First-principles data

crystal	case	method	d_min(Ti_ads···S_surf), nonbonded [Å]	largest change in Ti–Cl bond distance upon adsorption [Å]
TiCl₄ adsorbed on monolayer MoS₂ (freestanding)	coverage 0.72 per nm², intact	r²SCAN+rVV10	3.92	0.003